tetragonal PtCs4S (P4/mmm, tetragonal) by r2SCAN -> ab-plane hole mass 7.6 mₑ, effective mass of holes in the c direction 21 mₑ
CaCe2PdPt2Pb3 (Amm2) by r2SCAN -> volume 24 Å^3/atom